DFT results

HSE06 ΔSCF on r2SCAN geometries gives an In atom (with a share of the trapped electrons; neighbours O at 2.15, 2.16, 2.19 and 2.20 Å; nearest metal Ga at 2.92 Å; 4.7 Å from the defect) at an O vacancy holding one H (charge -1; as H on metal; the missing O was bonded to 2 Ga and 1 Zn; nearest metals Ga at 1.9 Å, Zn at 2.5 Å, Ga at 2.9 Å, Ga at 3.1 Å and In at 3.6 Å) in amorphous InGaZnO4 (remark: not checked against measurements; a learned potential made the glass; metals trap two of the electrons, and in HSE06 such forms are almost never as stable as charge +1; includes a lasting rearrangement of the glass; without the cell's charged background, about 0.2 eV higher per unit of positive charge) an In 3d chemical shift in binding energy, referenced to the average of all In sites in the defect-free film of -0.22 eV. ωB97M-V//ωB97X-D3(BJ) gives the gas-phase dissociation HfCl2(OMe)⁻ → HfCl2 + OCH3⁻ (remark: not checked against measurements) a ΔE_diss(0 K) of 4.56 eV. r2SCAN meta-GGA gives an In atom (neighbours O at 2.06, 2.07, 2.09, 2.15 and 2.19 Å; nearest metal In at 3.08 Å; 4.14 Å from the defect) at an O vacancy holding one H (charge 0; as H on metal; the missing O was bonded to 1 In, 1 Ga and 1 Zn; nearest metals Zn at 2.0 Å, Ga at 2.2 Å, In at 2.2 Å, Ga at 3.0 Å and Zn at 3.5 Å) in amorphous In-Ga-Zn oxide (In:Ga:Zn = 2:1:1) (remark: a learned potential made the glass; the structure isn't a minimum in HSE06; it may ionize in a larger cell; this form is never the stable one in HSE06) a s-orbital spin population in the atom's PAW sphere of 0.003 electrons, a n_p↑ − n_p↓ within the atomic PAW sphere of 0.002 electrons and a d-orbital spin population in the atom's PAW sphere of 0.001 electrons. r2SCAN+rVV10 predicts that the reaction Si-H* + BuSH → Si-SBu* + H2 (BuSH = butanethiol) on β-Si3N4(0001) surface terminated with 6.0 Si-H and 6.0 NH groups per nm² (1.50 nm² cell) has a H-H separation at the saddle point (bond formed in the reaction) of 0.93 angstrom, a S–Si separation at the saddle point for the bond that forms of 2.59 angstrom, a d_TS(Si–H) of the bond cleaved in the reaction of 1.71 angstrom, a d_TS(S–H) of the bond cleaved in the reaction of 1.74 angstrom, a TS imaginary frequency (lower bound) of 840 cm-1 and a ZPE(TS) − ZPE(separated reactants) of -0.03 eV.